DFT results

Hf2ZrCN2 in Imm2, No. 44 | DFT-PBE | cell length a: 3.249 Å | b-axis length: 4.588 Å | unit cell dimension c: 9.766 Å | density: 11.14 g/cm^3 | mean nearest-neighbour (NN) spacing: 2.273 Å
Ta2Mo2O11 in R-3m, No. 166 | PET-OMat-S+D3(BJ) (machine-learned potential) | average volume per atom: 16 Å^3/atom
NbWC2 in Pmm2, No. 25 | DFT (r2SCAN) | density of states N(E) averaged over approximately E_F ± 0.2 eV: 0.607 states/eV per atom | mean carrier speed at the Fermi energy: 3.708 10⁵ m/s
Co2NiAl in I4/mmm, No. 139 | DFT-PBEsol | density of states N(E) averaged over approximately E_F ± 0.2 eV: 1.163 states/eV per atom | mean carrier speed at the Fermi energy: 2.291 10⁵ m/s | spin polarization near the Fermi level: -64.28 % | maximum spin magnetic moment on a single atom: 1.186 Bohr magnetons